Simulation summary

compound & system & functional & remark & ground-state Bader charge of Hf [e] & final-state Bader charge of Hf, including the core-hole charge [e] \\
\hline
bare monoclinic HfO2(001) & surface Hf atom (bonded to 4 O and 2 H; 0.8 Å below the adsorbate-free surface's top heavy atom) beside reacted Si2H6 (split into H5Si2 (on Hf and O) and H (on Hf)), coverage 0.95 per nm² & r2SCAN on r2SCAN+rVV10 geometries & the surface is metastable, as it has a lower form; other products may be lower & 2.46 & 2.54 \\